According to DFT-r2SCAN, Ta4Nb4Mo [I4/mmm] has a magnetic moment per atom of 0.00 μB per atom.

According to r²SCAN+rVV10, tetragonal BeTe2Zn [#115] has an atomic volume of 25.2 Å³/atom.

According to DFT-r2SCAN, Sc5NbN6 [C2/m] has an atomic volume of 11.1 Å³/atom.

According to r²SCAN+rVV10, monoclinic I3La3N [#11] has a modulus of rigidity (G) of 22 GPa and a Young's modulus of elasticity of 55 GPa.